formula  space group  system  functional  remark  change in relaxed work of separation per Al atom (bulk-to-surface segregation energy, negative if embrittling) [eV]  relative change in relaxed work of separation with respect to the pure crystal [%]  relaxed work of separation W_sep (both surfaces combined) [J m⁻²]
MoSi₂  I4/mmm  (001) cleavage through a layer of substitutional Al on Si sites, C11b, Al areal density 2.44 atoms/nm², i.e. 1 per 4 primitive cells of the cleavage plane, no net charge, cleavage between layers separated by 1.33 Å, symmetric Si termination  DFT-r2SCAN  not checked against measurements  -0.16  -1.3  4.86